{"compound": "gas-phase reaction e + CrI → I⁺ + Cr + 2e", "method": "PBE0-D3(BJ)//ωB97X-D3(BJ)", "remark": "not checked against measurements; includes a large, rough spin-orbit shift", "thermochemical threshold energy at 0 K [eV]": 12.96}
{"compound": "gas-phase EI fragmentation pathway Zr(SiCl3)Cl3 + e⁻ → [ZrCl3]⁺ + SiCl3 + 2e⁻", "method": "r2SCAN-D4//ωB97X-D3(BJ)", "remark": "not checked against measurements", "thermochemical threshold energy at 0 K [eV]": 10.08}
{"compound": "the gas-phase dissociative electron attachment e⁻ + CF3CH2OCF2CHF2 → CF3CH2OCF2 + CHF2⁻", "system": "parent molecule: 1,1,2,2-tetrafluoroethyl 2,2,2-trifluoroethyl ether", "method": "r2SCAN-D4//ωB97X-D3(BJ)", "remark": "not checked against measurements", "thermochemical threshold energy at 0 K [eV]": 3.20}
{"compound": "cyclo[CH2CH2CH2CH2CH] in the adsorbed state on the (210) facet of HfSi terminated by silicon (Miller indices for b < c < a)", "method": "rev-vdW-DF2", "remark": "this method missed its lab check", "formation energy (against CH4(g) and H2(g)) [eV]": 3.59}
{"compound": "am-InGaZnO4", "system": "O atom (bonded to 1 In, 1 Ga and 2 Zn; 3.66 Å from the defect) at interstitial H (charge -1; as a hydroxyl; nearest metals Ga at 2.7 Å, In at 2.8 Å, In at 2.8 Å, Zn at 2.9 Å and In at 2.9 Å)", "method": "LAK on r2SCAN geometries", "remark": "such values missed their lab check; a learned potential made the glass; it may ionize in a larger cell; metals trap two of the electrons, and in HSE06 such forms are almost never as stable as charge +1", "quadrupole coupling C_Q of ¹⁷O [MHz]": -1.46}
{"compound": "adsorbed CHCHC on the Al-terminated γ-TiAl(110) surface", "method": "rev-vdW-DF2", "shortest bond from adsorbate C to surface Ti [Å]": 2.07, "shortest bond from adsorbate C to surface Al [Å]": 2.06, "longest C-C bond length within the adsorbate [Å]": 1.47, "longest C-H bond length within the adsorbate [Å]": 1.11}
{"compound": "interstitial O in amorphous In-Ga-Zn oxide (In:Ga:Zn = 2:1:2)", "system": "at a site where it rests at charge 0 as a peroxide ion, with O bonded to Ga at 2.12 Å, In at 2.23 Å, and O bonded to Ga at 1.94 Å, Zn at 1.97 Å", "method": "HSE06", "remark": "a learned potential made the glass; not checked against measurements, and a related check on crystals missed; a single hole may be bound too weakly; one site in one model", "transition level below conduction band (0/-1) [eV]": 0.25, "transition level below conduction band (-1/-2) [eV]": 1.10, "transition level above valence band (0/-1) [eV]": 2.12, "transition level above valence band (-1/-2) [eV]": 1.27}
{"compound": "O–Si bond cleavage in adsorbed SiO, leaving O* and Si*, on IrAl(110) with mixed Al/Ir termination", "method": "harmonic transition-state theory on rev-vdW-DF2", "remark": "this method missed its lab check on barriers; a pose that displaces a surface atom is lower; only an estimate, as no saddle converged", "log10 of the forward rate constant in s⁻¹ (200 °C)": 7.9, "log10 of the forward rate constant in s⁻¹ (300 °C)": 8.7, "log10 of the forward rate constant in s⁻¹ (400 °C)": 9.2}
{"compound": "cleavage of the Ge-H bond in Ge(GeH3)2F-H (Ge cluster model) by aqueous HF2⁻", "system": "3 further explicit waters, etchant at 1 mol/L, associative path", "method": "LC-ωPBE-D3(BJ)/SMD//B3LYP-D4", "remark": "this method missed its lab check; no saddle was found, so a constrained structure stands in for it", "Gibbs energy of the first transition state relative to the separated reactants (Ge-F forms, 25 °C) [kJ/mol]": 33.2}
{"compound": "a-In–Ga–Zn–O with cation ratio In:Ga:Zn = 1:4:1", "system": "Ga atom (bonded to 5 O; to 4 O without the defect; 1.83 Å from the defect) at an O vacancy (charge +2; the missing O was bonded to 3 Ga; nearest metals Ga at 1.8 Å, Ga at 2.1 Å, Ga at 2.3 Å, In at 2.8 Å and Ga at 3.3 Å)", "method": "r2SCAN", "remark": "not checked against measurements; a learned potential made the glass; includes a lasting rearrangement of the glass; without the cell's charged background, about 0.2 eV higher per unit of positive charge; with the core hole its sign may differ", "initial-state Ga 1s binding-energy shift (relative to its element's mean in the defect-free film) [eV]": 0.14, "initial-state Ga 1s binding-energy shift (relative to the same atom without the defect) [eV]": 0.18}
{"compound": "gas-phase dissociative ionization e⁻ + InMe(OEt) → InMe⁺ + OEt + 2 e⁻", "method": "ωB97M-V//ωB97X-D3(BJ)", "remark": "not checked against measurements; a structure keeps a stray imaginary mode", "thermochemical threshold energy at 0 K [eV]": 9.18}
{"compound": "cubic zinc-blende Al0.75Sc0.25N with 8.33% of the cations substituted by In", "system": "stress-free, one quasi-random Al32Sc12In4N48 cell", "method": "r2SCAN+rVV10", "mean Bader charge of Al [e]": 2.48, "mean Bader charge of Sc [e]": 1.87, "mean Bader charge of In [e]": 1.49, "mean Bader charge of N [e]": -2.25}
{"compound": "gas-phase reaction Ru(OAc)2 → Ru(OAc) + OAc", "method": "a collision-limit estimate on ωB97M(2)//PBE0-D3(BJ)", "remark": "not checked against measurements", "log10 of an upper bound on the high-pressure rate constant in s⁻¹ (200 °C)": -31.0, "log10 of an upper bound on the high-pressure rate constant in s⁻¹ (300 °C)": -22.0, "log10 of an upper bound on the high-pressure rate constant in s⁻¹ (400 °C)": -15.7}
{"compound": "MoO2Cl2 adsorbed on the Mo(110) surface precovered with 7.1 × 10^14 CH3/cm²", "system": "1.12 nm² cell", "method": "RPBE//rev-vdW-DF2", "remark": "the same calculation in rev-vdW-DF2 missed its lab check on clean surfaces", "adsorption energy (negative if bound) [eV]": -0.12}
{"compound": "non-crystalline SiO2 bearing 4.1 fluorine atoms per nm²", "system": "etch step (*O)2SiF2 + HF(g) + NH3(g) → (*O)SiF3 + *OH + NH3(g) (HF breaking the Si-O back bond, with NH3 as the proton's relay), at the Si that starts bonded to F at 1.56, F at 1.58, O at 1.60 and O at 1.61 Å, whose 1.61 Å bond breaks, 1.45 nm² cell", "method": "HSE06-D3(BJ)//r2SCAN+rVV10 with a CCSD(T) cluster correction", "remark": "not checked against measurements; a lower adsorbed state, with the proton already passed, may exist; one patch of a glass that a learned potential made; one site of one small amorphous model; the surface is metastable, as it has a lower form", "co-adsorption energy of both molecules before reaction (negative if bound) [eV]": -1.07}
{"compound": "adsorbed SiH3 on the Si-terminated (112) surface of tetragonal MoSi2", "system": "1.24 nm² cell", "method": "rev-vdW-DF2", "work function (4.8 per nm²) [eV]": 4.80, "mean Bader charge per adsorbate (4.8 per nm²) [e]": -0.02, "work function (5.6 per nm²) [eV]": 4.79, "mean Bader charge per adsorbate (5.6 per nm²) [e]": -0.04, "work function (6.5 per nm²) [eV]": 4.82, "mean Bader charge per adsorbate (6.5 per nm²) [e]": -0.05}
{"compound": "the gas-phase reaction WF6 + H2 → WHF5 + HF", "method": "PBE0-D3(BJ)", "remark": "not checked against measurements", "activation enthalpy at 298 K (one step, from separated reactants) [kJ/mol]": 174.9, "activation entropy at 298 K and 1 bar (one step, from separated reactants) [J/(mol K)]": -98}
{"compound": "4H-silicon carbide", "system": "pair made of a nitrogen interstitial defect and a carbon interstitial, 4H polytype, charge +1, Cs symmetry, local vibrational mode: the highest of 5", "method": "r2SCAN", "share of the mode's kinetic energy (on the defect's C)": 0.61, "share of the mode's kinetic energy (on a C 1.34 Å from the defect's C)": 0.29, "share of the mode's kinetic energy (on a C 1.42 Å from the defect's C)": 0.09, "angle of the motion from the c axis (for the defect's C) [degrees]": 33}
{"compound": "gaseous CF3CFCF2CF2CF2CF3", "method": "ωB97M-V//ωB97X-D3(BJ)", "remark": "not checked against measurements", "adiabatic electron affinity [eV]": 2.82}
{"compound": "body-centered cubic niobium", "system": "gallium substitutional", "method": "PBEsol", "remark": "this method missed its lab check", "isotropic principal value of the elastic dipole (positive if it expands the crystal) [eV]": -3.5}
{"compound": "AbA-BcB-CaC-AbA stacked 4-layer MoS2", "system": "sites lettered from the bottom, anions in capitals", "method": "optB86b-vdW", "remark": "not checked against measurements", "spacing between the facing atomic planes of layers 1 and 2 (from the bottom) [Å]": 3.036, "spacing between the facing atomic planes of layers 2 and 3 (from the bottom) [Å]": 3.035, "spacing between the facing atomic planes of layers 3 and 4 (from the bottom) [Å]": 3.036}
{"compound": "gas-phase dissociative attachment (e + ZnCl2(AsH3) → AsH3 + ZnCl2⁻)", "method": "CCSD(T)//ωB97X-D3(BJ)", "remark": "not checked against measurements", "thermochemical threshold energy at 0 K [eV]": -0.74}
{"compound": "Al6Fe", "space_group": "Cmcm, no. 63", "system": "r2SCAN structure, axes b < a < c", "method": "PBEsol + Boltzmann transport with a constant mean free path", "remark": "not checked against measurements", "transverse orbital magnetoresistance Δρ/ρ (averaged over three axes, with field times mean free path at 100 T nm) [%]": 3.0, "transverse orbital magnetoresistance Δρ/ρ (averaged over three axes, with field times mean free path at 1000 T nm) [%]": 83, "longitudinal orbital magnetoresistance Δρ/ρ (averaged over three axes, with field times mean free path at 100 T nm) [%]": 1.6, "longitudinal orbital magnetoresistance Δρ/ρ (averaged over three axes, with field times mean free path at 1000 T nm) [%]": 21}
{"compound": "gaseous W(CO)4(OH2)", "system": "name: aquatetracarbonyltungsten", "method": "ωB97M-V//ωB97X-D3(BJ)", "W 5d share of the orbital emptied by vertical ionization [%]": 55, "O 2p share of the orbital emptied by vertical ionization [%]": 24, "C 2p share of the orbital emptied by vertical ionization [%]": 15, "root-mean-square radius of the orbital emptied by vertical ionization [Å]": 1.8}
{"compound": "the transition state of the gas-phase silylation Al(CH3)2Cl + SiH4 → Al(SiH3)(CH3)Cl + CH4", "system": "singlet path", "method": "ωB97X-D3(BJ)", "magnitude of the imaginary frequency [cm-1]": 1417, "Al-H distance (additional bond between the two reactants) [Å]": 1.65, "Al-H Mayer bond order (additional bond between the two reactants)": 0.30, "total Hirshfeld charge on the first reactant's atoms [e]": 0.00}
{"compound": "nitrogen replacing one host atom in the outermost plane of the tantalum (110) surface", "system": "N relaxes off the site", "method": "rev-vdW-DF2", "height of N above the clean surface's top atoms [Å]": 0.09, "displacement of N from the lattice site [Å]": 1.77, "distance from N to the nearest Ta [Å]": 2.04, "Bader charge of N [e]": -1.53, "largest displacement of a host atom [Å]": 0.53}
{"compound": "initially bare W(110), after adsorbing 7.1 Cl per nm²", "system": "reaction 1/2 Cl2(g) → Cl(surface), 0.85 nm² cell", "method": "rev-vdW-DF2//r2SCAN+rVV10", "remark": "r2SCAN+rVV10 missed its lab check", "mean reaction energy (from zero up to this coverage) [eV]": -2.69, "mean reaction energy (from 4.7 per nm² up to this coverage) [eV]": -2.43}
{"compound": "zinc-blende SiGe", "system": "pair made of a silicon vacancy and a germanium vacancy, an ordered alloy, charge +1, spin 1/2, about Cs symmetry, nucleus: Ge with 3 Si at 2.38 to 2.40 Å, 6.11 Å from the atom with the most spin", "method": "DD-PBE0 on HSE06 geometries", "remark": "the isotropic part lacks core polarization", "isotropic ⁷³Ge hyperfine coupling a [MHz]": -52.6, "axial ⁷³Ge hyperfine coupling b (A∥ = a + 2b) [MHz]": -9.46}
{"compound": "(111) surface of β-PbF2", "system": "reaction Pb(acac)* + F* → Pb vacancy + PbF(acac)(g) at a top Pb atom (originally bonded to 7 F), 1.35 nm² cell", "method": "ωB97M-V//r2SCAN+rVV10", "remark": "not checked against measurements; the vacancy's form may be peculiar to r2SCAN+rVV10", "desorption energy of the etch product [eV]": 2.65}
{"compound": "monoclinic HfO2(-111) hydroxylated to 2.3 bridged and 2.3 terminal OH groups/nm²", "system": "C atom (in C9H17HfN2O3; bonded to 3 H and N; one of 4 alike) of the adsorbed product of the step O-Hf(C5H5)(NMe2)2* + O3 → O-Hf(NMe2)2(C5H5O3)* (earlier: HfCp(NMe2)3 binds at O-H and loses NMe2 as HNMe2), coverage 0.76 per nm²", "method": "HSE06 ΔSCF on r2SCAN+rVV10 geometries", "remark": "its lab check passed, but had no case like this; the product may have lower forms", "core-level C 1s binding energy (from the vacuum level of the adsorbate-free surface, calibrated to one measured line) [eV]": 290.10}
{"compound": "a-SiOₓ (x = 1.5, Si44O66 model)", "system": "reaction Si-O + HF → Si-F + H-O of one molecule with one Si-O bond, at one 1.63 Å bond picked as typical, with the attacked Si bonded to 3 O and 1 Si, and the leaving O to 2 Si at an angle of 146° to the bond", "method": "PBE0-D3(BJ) on r2SCAN+rVV10 geometries", "remark": "the glass is a bond-switching model", "calculated gap of the cell at Γ (before the molecule comes) [eV]": 4.65, "calculated gap of the cell at Γ (with the molecule beside it, before it reacts) [eV]": 4.60, "calculated gap of the cell at Γ (at the transition state) [eV]": 4.47, "calculated gap of the cell at Γ (in the product) [eV]": 4.66}
{"compound": "CH2CCHCCH* → CHCCHCCH* + H* on the Al-terminated RuAl(100) surface", "method": "RPBE//rev-vdW-DF2", "activation barrier from the adsorbed reactant [eV]": 1.06, "energy of the transition state relative to the gas-phase reactant [eV]": -0.72}